DFT results

We ran LDA on BaSnWO6 (barium tin tungsten oxide) (space group P312) and found that its bulk modulus is 93 GPa.